Simulation summary

Q: What does r²SCAN give for C on O's site next to C on O's site in β-Ga2O3 (C2/m) (charge +1, at a 3-fold site of O, Ci symmetry)?
A: The bond length C-C (at the defect) is 1.303 Å and the net spin moment is 1 μB.

Q: What does r²SCAN give for C_Si-C_Si in 3C-silicon carbide (3C polytype, charge state +2, point group Cs) (remark: the structure may be metastable in r2SCAN)?
A: The bond length C-C (the shortest at the defect) is 1.482 Å, the mean distance from C to 3 C neighbours (for the defect's C with the longer distance to its nearest C) is 1.529 Å and the net spin moment is 0 μB.

Task: estimate the RPBE result for C_S-C_S in 2H-tungsten disulfide (2H structure, lattice constants fixed to experiment, defect charge -2, point group D_3h).
Answer: bond length C-C (at the defect) 1.761 Å